First-principles data

| Formula | Case | Functional | Remark | G(reactant complex) − G(separated reactants) at 25 °C [kJ/mol] | Gibbs free energy change at 25 °C from the separated reactants to transition state 1 (Ge-F bond-forming step) [kJ/mol] | Gibbs free energy of the first intermediate (adduct) relative to the separated reactants at 25 °C [kJ/mol] | Free energy of the Ge–Ge cleavage transition state TS2 at 25 °C relative to the reactants at infinite separation [kJ/mol] | Relative Gibbs energy ΔG of INT2 (bond cleaved, incoming group bound to the central atom, 25 °C, separated reactants as zero) [kJ/mol] | G(product complex) − G(separated reactants) at 25 °C [kJ/mol] |
|---|---|---|---|---|---|---|---|---|---|
| aqueous Ge–Ge bond scission in the Ge model cluster Ge(GeH3)(OH)2–GeH3 by HF | 6 further explicit waters, etchant at 1 mol/L, associative path | PBE0-D3(BJ)/SMD//B3LYP-D4 | this method missed its lab check | 12.6 | 64.6 | 52.8 | 126.2 | 118.8 | 15.1 |